Simulation summary

Calculations on Co₃Si (Fm3̄m) with revTPSS yield a largest atomic moment of 1.45 μB, a magnetisation of 1.01 T, a size of the spin polarisation at Fermi level of 46 % and a lead of parallel spins over the best other order of 117 meV per magnetic atom.

Calculations on TiNbN2 (P63/mmc) with r2SCAN meta-GGA (remark: the magnetic order is undecided) yield a largest atomic moment of 0.23 μB, a magnetisation of 0.10 T, a size of the spin polarisation at Fermi level of 3 % and a lead of parallel spins over the best other order of -1 meV per magnetic atom.

With r2SCAN meta-GGA, we obtain for ScCoSi (P4/nmm) (remark: the magnetic order is undecided) a largest atomic moment of 0.22 μB, a magnetisation of 0.00 T, a size of the spin polarisation at Fermi level of 0.00 % and a lead of parallel spins over the best other order of -1 meV per magnetic atom.

With r2SCAN meta-GGA, we obtain for Ca₂IrO₄ (P6̄2m) (remark: the magnetic order is undecided) a largest atomic moment of 0.45 μB, a magnetisation of 0.05 T, a size of the spin polarisation at Fermi level of 41 % and a lead of parallel spins over the best other order of -4 meV per magnetic atom.